Calculated properties

[DFT-PBEsol] Nb₅TcNi₂B₆ (space group Cm), (710) slab, spin-paired calculation: surface energy = 3.52 J/m²
[r2SCAN+U] Na₂CuTiO₄ (space group C2/c): formation energy = -2.17 eV per atom
[hybrid DFT (HSE06)] K2CaSi4 (space group Pmmn): calculated least direct gap = 2.22 eV, density = 1.89 g/cm³, energy above competing phases = 77 meV/atom
[DFT (r2SCAN)] Ag₂MgGeS₄ (space group I4̄2m), (103) slab: surface energy = 0.49 J/m²
[DFT (r2SCAN)] CsRbHfWO₃(BO₃)₂ (space group Pna2₁): formation energy = -2.68 eV per atom
[DFT (r2SCAN)] Mn₂Fe₃Al₃ (space group Cmmm): density = 5.83 g/cm³, energy above competing phases = 43 meV/atom, cohesive energy = 4.12 eV/atom, states at Fermi level = 0.52 per eV per atom
[DFT (r2SCAN)] Tl3VO4 (space group Imm2): formation energy = -1.68 eV per atom
[a model fitted to full electron-phonon transport (PBEsol, on bands fitted to HSE06's, with spin-orbit coupling)] SiTe2 (space group I-42d), carriers: electrons: best power factor with electrons, as a mean over directions, by a model fitted to full matrix elements = 6.2 μW/(cm K²)
[DFT (r2SCAN)] TiNb₃Zn (space group I4mm): volume = 17.0 Å³ per atom
[hybrid DFT (HSE06)] LiAg3Sc4S8 (space group R-3m): calculated least direct gap = 2.64 eV
[hybrid DFT (HSE06)] TiS₂ (space group I4̄2d): calculated band gap = 2.46 eV [measured: TiS2 (C6, P-3m1): optical gap 0.7 eV (298 K, Ti1+xS2, x near 0)]
[r2SCAN+rVV10] ordered Cs₀.₅Rb₀.₅Pb (space group I4₁/acd): shear modulus = 7 GPa, Young's modulus = 17 GPa
[DFT (r2SCAN)] Al2WN4 (space group R-3): mean linear thermal expansion at 300 K in the full quasi-harmonic approximation by r2SCAN = 0.9 10⁻⁶/K, share of the positive part of the expansion at 300 K that modes with a negative Grüneisen parameter cancel, by r2SCAN = 50 %
[DFT (r2SCAN)] IrAlSi₆ (space group R3̄m), (101̄4) slab: surface energy = 1.39 J/m²
[DFT (r2SCAN)] Sc₃Ti₅N₈ (space group R3̄m): shear modulus = 193 GPa, Young's modulus = 466 GPa
[r2SCAN+rVV10] Mg3TeSe2 (space group Cc): density = 3.51 g/cm³, energy above competing phases = 27 meV/atom, cohesive energy = 3.52 eV/atom